Computed values

When tin(IV) sulfide in Fd-3m (uniaxial strain ε = +1% along [110]) is calculated with DFT (r2SCAN), the D<sub>calc</sub> is 4.250 g/cm^3, the nearest-neighbor distance averaged over all atoms is 2.574 Å, the shortest S nearest-neighbour distance is 2.574 Å, the longest S bond length in the first coordination shell is 2.587 Å and the ⟨ε<sub>⊥</sub>⟩ is -0.219 %. Experimentally, unstrained SnS2 (hexagonal, P-3m1) has a density of 4.5 g/cm³.
When Mo<sub>2</sub>SSe<sub>3</sub> in P-6m2 is calculated with r2SCAN+D3(BJ), the D<sub>calc</sub> is 6.451 g/cm^3, the nearest-neighbor distance averaged over all atoms is 2.495 Å, the a-axis lattice constant is 3.267 Å, the c lattice constant is 25.67 Å and the average Mo-site bond length (6 nearest neighbors) is 2.495 Å.
When Ba2SbNbO6 in P4/mmm is calculated with DFT (PBEsol), the D<sub>calc</sub> is 6.535 g/cm^3, the nearest-neighbor distance averaged over all atoms is 2.226 Å, the a-axis lattice constant is 4.198 Å, the c lattice constant is 8.440 Å and the average Sb-site bond length (6 nearest neighbors) is 2.159 Å.
When Nb4AsP3 in Cm is calculated with DFT (PBEsol), the D<sub>calc</sub> is 7.027 g/cm^3, the nearest-neighbor distance averaged over all atoms is 2.527 Å, the a-axis lattice constant is 6.699 Å, the lattice constant b is 6.699 Å, the c lattice constant is 11.85 Å and the angle β between the conventional lattice vectors a and c is 106.4 deg.
When strontium titanium oxide in P4mm is calculated with DFT (PBEsol), the D<sub>calc</sub> is 5.175 g/cm^3, the nearest-neighbor distance averaged over all atoms is 2.072 Å, the a-axis lattice constant is 3.886 Å, the c lattice constant is 3.899 Å and the average Sr-site bond length (8 nearest neighbors) is 2.728 Å. Measurements on SrTiO3 (Pm-3m) find a density of 5.13 g/cm³ (synthetic).
We ran DFT (PBEsol) on Al5InN6 in C2/m and found that its D<sub>calc</sub> is 5.099 g/cm^3, its nearest-neighbor distance averaged over all atoms is 2.002 Å, its a-axis lattice constant is 5.107 Å, its lattice constant b is 8.856 Å, its c lattice constant is 5.099 Å and its angle β between the conventional lattice vectors a and c is 109.5 deg.
When BaAl<sub>2</sub>HfO<sub>6</sub> in P4/mmm is calculated with DFT (PBEsol), the D<sub>calc</sub> is 7.485 g/cm^3, the nearest-neighbor distance averaged over all atoms is 1.990 Å, the a-axis lattice constant is 3.730 Å, the c lattice constant is 7.427 Å and the average Hf-site bond length (12 nearest neighbors) is 2.503 Å.
When GaHfAs2F in P-6m2 is calculated with DFT (PBEsol), the D<sub>calc</sub> is 6.852 g/cm^3, the nearest-neighbor distance averaged over all atoms is 2.397 Å, the a-axis lattice constant is 3.861 Å, the c lattice constant is 7.829 Å and the average first-shell bond length around the As site is 2.423 Å.
We ran DFT (r2SCAN) on Pb<sub>2</sub>ZrNbO<sub>6</sub> in P4/mmm and found that its D<sub>calc</sub> is 8.295 g/cm^3, its nearest-neighbor distance averaged over all atoms is 2.202 Å, its a-axis lattice constant is 5.813 Å, its c lattice constant is 4.114 Å and its average Pb-site bond length (12 nearest neighbors) is 2.908 Å.
When Cu<sub>3</sub>O<sub>4</sub> in I4<sub>1</sub>/amd is calculated with DFT (PBEsol), the D<sub>calc</sub> is 5.916 g/cm^3, the nearest-neighbor distance averaged over all atoms is 1.876 Å, the a-axis lattice constant is 5.555 Å and the average Cu-site bond length (4 nearest neighbors) is 1.884 Å.
When MoAg in Pmma is calculated with DFT (PBEsol), the D<sub>calc</sub> is 10.72 g/cm^3, the nearest-neighbor distance averaged over all atoms is 2.661 Å, the a-axis lattice constant is 4.587 Å, the lattice constant b is 2.661 Å, the c lattice constant is 5.176 Å and the average Ag-site bond length (12 nearest neighbors) is 2.833 Å.
We ran DFT (PBEsol) on Nb3C2 in P63/mmc and found that its D<sub>calc</sub> is 7.708 g/cm^3, its nearest-neighbor distance averaged over all atoms is 2.158 Å, its a-axis lattice constant is 3.124 Å, its c lattice constant is 15.44 Å and its average first-shell bond length around the Nb site is 2.189 Å.
When Ga4PAs3 in Amm2 is calculated with DFT (PBEsol), the D<sub>calc</sub> is 5.047 g/cm^3, the nearest-neighbor distance averaged over all atoms is 2.405 Å, the a-axis lattice constant is 3.965 Å, the lattice constant b is 7.926 Å, the c lattice constant is 11.19 Å and the average Ga-site bond length (4 nearest neighbors) is 2.426 Å.
We ran DFT (PBE) on BiAlO3 in R3 and found that its D<sub>calc</sub> is 7.489 g/cm^3, its nearest-neighbor distance averaged over all atoms is 2.040 Å, its a-axis lattice constant is 5.583 Å and its c lattice constant is 13.99 Å. Experiment gives BiAlO3 (perovskite, R3c) a density of 8.201 g/cm³ (from unit-cell volume).
When AlBAs2 in Cm is calculated with DFT (PBEsol), the D<sub>calc</sub> is 4.374 g/cm^3, the nearest-neighbor distance averaged over all atoms is 2.173 Å, the a-axis lattice constant is 12.12 Å, the lattice constant b is 3.641 Å, the c lattice constant is 6.542 Å and the angle β between the conventional lattice vectors a and c is 99.07 deg.
We ran DFT (PBEsol) on La6AlSn in P4/mmm and found that its D<sub>calc</sub> is 6.848 g/cm^3, its nearest-neighbor distance averaged over all atoms is 3.459 Å, its a-axis lattice constant is 4.915 Å, its c lattice constant is 9.829 Å and its average Sn-site bond length (12 nearest neighbors) is 3.490 Å.
We ran DFT (PBE) on Cd5Mg5S2Se8 in Cm and found that its D<sub>calc</sub> is 4.162 g/cm^3, its nearest-neighbor distance averaged over all atoms is 2.585 Å, its a-axis lattice constant is 34.95 Å, its lattice constant b is 4.277 Å, its c lattice constant is 7.383 Å and its angle β between the conventional lattice vectors a and c is 94.16 deg.
We ran DFT (r2SCAN) on cadmium cobaltite in Pmmn and found that its D<sub>calc</sub> is 6.612 g/cm^3, its nearest-neighbor distance averaged over all atoms is 1.942 Å, its a-axis lattice constant is 5.619 Å, its lattice constant b is 10.81 Å, its c lattice constant is 4.868 Å and its average Cd-site bond length (6 nearest neighbors) is 2.338 Å.
We ran DFT (PBE) on lithium hydride in Fm-3m (uniaxial strain ε = +3% along [110]) and found that its D<sub>calc</sub> is 0.805 g/cm^3, its nearest-neighbor distance averaged over all atoms is 1.989 Å, its shortest H nearest-neighbour distance is 1.989 Å, its longest H bond length in the first coordination shell is 2.030 Å and its ⟨ε<sub>⊥</sub>⟩ is -0.195 %. When unstrained LiH (Fm-3m) is measured, the density is 0.7754 g/cm³ (single crystal, 298 K, 92.5% 7Li).
When Al2AsP in P3m1 (P3m1 order with 33% unlike pairs) is calculated with DFT (LDA), the D<sub>calc</sub> is 3.118 g/cm^3, the nearest-neighbor distance averaged over all atoms is 2.383 Å, the a-axis lattice constant is 3.920 Å and the c lattice constant is 19.20 Å.
When HfMnP in P4/nmm is calculated with DFT (PBE), the D<sub>calc</sub> is 10.13 g/cm^3, the nearest-neighbor distance averaged over all atoms is 2.481 Å, the a-axis lattice constant is 3.631 Å, the c lattice constant is 6.579 Å and the average Hf-site bond length (9 nearest neighbors) is 2.789 Å.
We ran r2SCAN+D3(BJ) on ScB<sub>7</sub>N<sub>8</sub> in P-6m2 and found that its D<sub>calc</sub> is 2.453 g/cm^3, its nearest-neighbor distance averaged over all atoms is 1.549 Å, its a-axis lattice constant is 2.683 Å, its c lattice constant is 25.27 Å and its average Sc-site bond length (3 nearest neighbors) is 1.549 Å.
We ran rev-vdW-DF2 on WSbBr in P-6m2 and found that its D<sub>calc</sub> is 9.595 g/cm^3, its nearest-neighbor distance averaged over all atoms is 2.749 Å, its a-axis lattice constant is 3.221 Å, its c lattice constant is 14.85 Å and its average Sb-site bond length (3 nearest neighbors) is 2.816 Å.
We ran DFT (PBEsol) on rock salt barium sulphide (uniaxial strain ε = +1% along [110]) and found that its D<sub>calc</sub> is 4.378 g/cm^3, its nearest-neighbor distance averaged over all atoms is 3.172 Å, its shortest S nearest-neighbour distance is 3.172 Å, its longest S bond length in the first coordination shell is 3.182 Å and its ⟨ε<sub>⊥</sub>⟩ is -0.297 %. In experiments on unstrained BaS (Fm-3m), the density is 4.25 g/cm³.